Simulation summary

Task: estimate the HISS result for a Ge dangling bond (backed by two O and one Ge) near the interface of GeO2 on Ge(001) (model 2) (1.1 Å into the amorphous GeO2 from interface 1, total charge 0, reaction: Ge• + NH3 → Ge-NH2 + H) (remark: one path at one site in one model; the bonds that change differ from those named; the released atom ends up bonded, not free; a carrier stays in the bands, so the reacting atoms have another charge; not checked against measurements).
Answer: activation barrier in the forward direction 1.63 eV, reverse barrier 1.13 eV and E_FS − E_IS 0.51 eV

Task: estimate the optB86b-vdW on r2SCAN geometries result for Bi on N's site in HfN (Fm-3m) (remark: not checked against measurements).
Answer: solution energy of Bi relative to bulk Bi and N2 12.19 eV

Q: What does r2SCAN+rVV10 give for an isolated N2 molecule on a perfect, unsupported InSe monolayer (in its well within the opening)?
A: The largest atomic shift in the 2D host lattice is 0.27 angstrom and the net spin magnetic moment μ_s is 0.00 μB.

Task: estimate the B3LYP-D4/C-PCM result for the first intermediate in the aqueous cleavage of the Si-O bond of SiF3-OGa(OH)2(H2O) (a cluster model of a silicate of Ga) by F⁻ (3 further explicit waters, etchant at 1 mol/L, associative path; at this point: adduct).
Answer: r(Si–O_leaving) 1.629 angstrom

Q: What does ωB97M-V//ωB97X-D3(BJ) give for the gas-phase dissociation Hf(OMe)4(PMe3) → Hf(OMe)4 + PMe3 (remark: not checked against measurements)?
A: The bond dissociation energy at 0 K is 0.49 eV.

Task: estimate the LAK on r2SCAN geometries result for an O atom (bonded to 3 In and 1 Ga; 3.44 Å from the defect) at interstitial H (charge -1; as a hydroxyl; nearest metals Ga at 2.7 Å, Ga at 2.7 Å, In at 2.8 Å, In at 2.8 Å and Ga at 3.2 Å) in a-InGaO (In:Ga = 3:1) (remark: such values missed their lab check; a learned potential made the glass; metals trap two of the electrons, and in HSE06 such forms are almost never as stable as charge +1; includes a lasting rearrangement of the glass).
Answer: oxygen-17 quadrupolar coupling C_Q 2.45 MHz

Task: estimate the optB88-vdW//rev-vdW-DF2 result for the surface reaction cyclo[CH2CH2CHCHCH2CHCHCH](ads) → cyclo[CCH2CH2CHCHCHCH2CH](ads) + H(ads) on Ir(100) (remark: not checked against measurements).
Answer: ΔE_r (each adsorbed species calculated separately) -0.08 eV

Q: What does RPBE on rescaled r2SCAN geometries give for an isolated 0.57 nm thick (001) slab of tantalum phosphide (No. 109) (4 atomic layers, unlike faces with the top one Ta-terminated, with 9 O atoms/nm² adsorbed in an ordered layer on the top face, 300 K, current along the more conductive in-plane <100> axis) (remark: not checked against measurements)?
A: The Sharvin conductance per unit width is 4.03 G₀/nm, the Sharvin conductance per unit cross section G_Sh/A is 0.544 ×10¹⁵ S/m², the ballistic conductance per unit area normalised by its bulk value is 10.8 and the σ/σ_bulk in the constant relaxation time approximation with τ = τ_bulk is 11.4.

Q: What does r2SCAN give for an O atom (bonded to 3 Ga; 2.83 Å from the defect) at an O vacancy holding two H (charge +2; as one H on metal and a hydroxyl; the missing O was bonded to 3 Ga; nearest metals Ga at 1.7 Å, Ga at 2.1 Å, Ga at 2.9 Å, Ga at 3.3 Å and Ga at 3.4 Å) in Ga2O3 in the amorphous phase (remark: not checked against measurements; a learned potential made the glass; without the cell's charged background, about 0.2 eV higher per unit of positive charge; with the core hole its sign may differ)?
A: The initial-state O 1s core-level binding energy shift relative to the O average in the defect-free film is 0.49 eV and the initial-state ΔBE(O 1s) vs. the same atom without the defect is 0.01 eV.

Task: estimate the RPBE//rev-vdW-DF2 result for SiHCl3* dissociation into SiCl3* and H* on Si-terminated Mo3Si(110) with 5.9 preadsorbed I atoms per nm² (1.35 nm² cell) (remark: the barrier may be too high, as the path starts above the reactants' lowest state; the layer rearranges into a higher form than its reference, and a lower one may exist; it binds differently on the clean surface; the clean surface's value is doubtful).
Answer: coverage-induced shift of the transition-state energy from its clean-surface value, both relative to the gas phase 2.59 eV

Q: What does PBE0-D3(BJ)//ωB97X-D3(BJ) give for the gas-phase ion-pair formation e⁻ + RhCp(vtms)(CO) → Rh(vtms)(CO)⁺ (rearranged) + Cp⁻ + e⁻ (vtms: vinyltrimethylsilane) (remark: not checked against measurements)?
A: The 0 K thermochemical threshold energy is 8.13 eV.

Task: estimate the r2SCAN+rVV10//rev-vdW-DF2 result for the surface reaction C6H6(ads) + O(ads) → cyclo[CCHCHCHCHCH](ads) + OH(ads) on Rh(100) (remark: not checked against measurements).
Answer: ΔE_r (each adsorbed species calculated separately) 0.90 eV

Q: What does rev-vdW-DF2 give for the reaction Mo(acac)3* → Mo(CH3C(O)CC(CH3)O)(acac)2* + H* on Mo(110) precovered with 9.1 O per nm² (1.75 nm² cell, acac: acetylacetonate) (remark: the barrier may be too high, as the path starts above the reactants' lowest state)?
A: The d(C–H) at the transition state for the bond being cleaved is 1.43 angstrom, the absolute value of the transition-state imaginary frequency, frozen slab is 843 cm⁻¹, the net Bader charge of the adsorbate at the transition state is -1.44 e and the zero-point energy correction to the forward activation energy is -0.20 eV.

Q: What does HSE06 give for the zirconium-oxygen pair (Zr(Hf)–O(i)) in m-hafnium oxide (charge -1, spin 1/2, about C1 symmetry, nucleus: O with 1 O at 2.03 Å and 3 Hf at 2.08 to 2.20 Å, 2.03 Å from the atom with the most spin) (remark: this charge is never the stable one)?
A: The oxygen-17 hyperfine interaction tensor eigenvalue closest to zero is 11.1 MHz, the ¹⁷O principal hyperfine coupling constant (middle by magnitude) is 11.7 MHz, the ¹⁷O HFC principal value A_ii (greatest in magnitude) is -183 MHz and the core spin-polarisation contribution to A_iso(¹⁷O) is 56.3 MHz.

Q: What does rev-vdW-DF2 give for CH3 adsorbed on Si-terminated NiSi2(111) precovered with 1.7 PF3 per nm² (1.15 nm² cell) (remark: an adsorbed state may be short-lived)?
A: The smallest bond length between C of the adsorbate and Si of the surface is 1.89 angstrom and the adsorbate C–H bond length is 1.10 angstrom.

Task: estimate the PBEsol on HSE06 geometries result for Ir on Zr's site in monoclinic ZrO2 (P21/c) (charge -2, spin 1/2, about C1 symmetry, nucleus: Zr with 7 O at 2.05 to 2.34 Å, 3.63 Å from the atom with the most spin) (remark: hardly checked against measurements for such a metal; this charge is never the stable one; the isotropic part lacks core polarization).
Answer: ⁹¹Zr anisotropic hyperfine coupling constant b (A∥ = a + 2b) -1.77 MHz